Sc7AlN8 [Pmmm], neutral aluminum antisite on the scandium site (site 4 of 4), 32-atom cell
functional: r²SCAN
average outward displacement of the defect's nearest neighbors: -0.070 Å
largest displacement of a host atom: 0.090 Å

WIr2Rh [Amm2], neutral W-on-Rh antisite, 32-atom cell
functional: HSE06
density of states N(E) averaged over approximately E_F ± 0.4 eV: 0.431 states/eV per atom

HMnCl3 [P-1], neutral chlorine-site vacancy (site 1 of 3), 30-atom cell
functional: TASK
remark: not the ground state
computed largest energy gap near the Fermi level: 1.808 eV
computed energy gap between occupied and unoccupied states: 1.808 eV

TiTaFeCo [F-43m], (110)-oriented surface, 4.2 Å film
functional: vdW-DF2
computed E_g: 0.00 eV